ordered Hf₀.₅Zr₀.₅N [P6₃/mmc, hexagonal]; optPBE-vdW; calculated energy gap: 0.00 eV
WRh [P4/mmm, tetragonal]; GGA-PBEsol; B_0: 324 GPa
Pt₇In [Fm3̄m, cubic]; GGA-PBEsol; B_0: 258 GPa
YCuMnGe₂ [I4̄m2, tetragonal]; HISS (remark: without LO-TO splitting); ω_max(Γ): 265 cm^-1